amorphous InZnO_x (In/Zn = 1/1), Zn atom (neighbours O at 1.99, 2.01, 2.03 and 2.08 Å; nearest metal Zn at 2.96 Å; 2.26 Å from the defect) at interstitial H (charge +1; as a hydroxyl; nearest metals Zn at 2.3 Å, Zn at 2.3 Å, Zn at 2.6 Å, In at 2.6 Å and In at 2.8 Å) by r2SCAN ΔSCF (remark: not checked against measurements; a learned potential made the glass; without the cell's charged background, about 0.2 eV higher per unit of positive charge) -> Zn 2p BE shift vs. mean Zn BE of the defect-free film 0.47 eV
dissociation of adsorbed MoO2I2 into adsorbed MoO2I and I on C-precovered Mo(110) (8.9 C atoms per nm²), 1.12 nm² cell by harmonic transition-state theory on RPBE//rev-vdW-DF2 (remark: the surface itself rearranges; the layer rearranges into a higher form than its reference, and a lower one may exist; the layer has a lower arrangement that the search missed; may include a further rebuilding of the surface) -> base-10 logarithm of the per-site reverse rate constant in s⁻¹ at 300 °C and unit coverages 10.2
TiSi2 in Cmcm, Bi on Si's site, the lowest of the inequivalent sites by DFT-r2SCAN (remark: not checked against measurements) -> solution energy of Bi relative to bulk Bi and bulk Si 3.01 eV
amorphous In-Ga-Zn oxide (In:Ga:Zn = 1:3:6), Zn atom (with a share of the trapped electrons; neighbours O at 1.98 and 2.07 Å; H at 1.69 Å; nearest metal Ga at 2.58 Å; 1.67 Å from the defect) at an O vacancy with one H 2.9 Å away (charge -1; as H on metal; the missing O was bonded to 1 Ga and 3 Zn; the metals nearest to the vacant site are Zn at 1.7 Å, Ga at 1.7 Å, Zn at 1.7 Å, Zn at 2.6 Å and Zn at 2.9 Å) by HSE06 on r2SCAN geometries (remark: such values missed their lab check; a learned potential made the glass; metals trap two of the electrons, and in HSE06 such forms are almost never as stable as charge +1) -> ⁶⁷Zn quadrupolar coupling constant C_Q 17.3 MHz, quadrupolar asymmetry 0.62
amorphous SiO2 with 4.1×10¹⁴ F atoms/cm², ligand transfer F* + BBr3 → Br* + BFBr2, which hands Br to a top Si atom (originally bonded to 3 O and 1 F), 1.45 nm² cell by transition-state theory on ωB97M-V//r2SCAN+rVV10 with a CCSD(T) cluster correction (remark: r2SCAN+rVV10 missed its lab check on barriers; one patch of a glass that a learned potential made; the surface is metastable, as it has a lower form) -> lg(r/s⁻¹) per free surface site at 150 °C, starting from the gas at a pressure of 1 Torr -14.8, lg(r/s⁻¹) per free surface site at 250 °C, starting from the gas at a pressure of 1 Torr -11.9, lg(r/s⁻¹) per free surface site at 350 °C, starting from the gas at a pressure of 1 Torr -9.9, log10 k_ads→TS (s⁻¹) at 150 °C, adsorbed state as reactant -8.9, log10 k_ads→TS (s⁻¹) at 250 °C, adsorbed state as reactant -4.9, log10 k_ads→TS (s⁻¹) at 350 °C, adsorbed state as reactant -2.2
the reactant complex of the gas-phase oxygen transfer IrCp + N2O → IrOCp + N2, triplet by PBE0-D3(BJ)//ωB97X-D3(BJ) (remark: not checked against measurements; strong spin-orbit coupling is left out) -> enthalpy at 298 K with respect to the infinitely separated reactants -143.2 kJ mol⁻¹
germanium-I, boron substitutional next to a nitrogen substitutional, net spin 2 μB at charge -2 and 1 μB at charge -3 by DD-r2SCAN (remark: one charge is never the lowest (negative U); the spin is unsure; it has rearranged away from the named sites; the pair isn't bound at some charges; such values missed their lab check) -> reorganization energy in charge state -2, from the optimized geometry of charge state -3 0.16 eV, Huang–Rhys factor S for relaxation in charge state -2 from the geometry of charge state -3 10, effective phonon frequency ħΩ for charge state -2 in the -2/-3 configuration coordinate diagram 15 meV, reorganization energy in charge state -3, from the optimized geometry of charge state -2 0.11 eV, Huang–Rhys factor S for relaxation in charge state -3 from the geometry of charge state -2 8.5, effective phonon frequency ħΩ for charge state -3 in the -2/-3 configuration coordinate diagram 13 meV
(100)-oriented orthorhombic Hf0.5Zr0.5O2 on amorphous SiO2, O vacancy with added F (charge +1; 0.7 Å into the orthorhombic Hf0.5Zr0.5O2 from the interface; nearest its centre are F at 0.0 Å, Zr at 2.1 Å and Hf at 2.2 Å) in a stack by PBEsol on HSE06 geometries (remark: atoms' shifts narrowly missed their lab check; one small model of the interface; the alloy is an ordered stand-in) -> mean initial-state O 1s core-level shift (CLS) in binding energy due to the defect for 2 atoms at 3.1 Å from its centre 0.29 eV, defect-induced Hf 4f core-level binding-energy shift without final-state effects, for an individual atom 3.1 Å from the defect centre 0.21 eV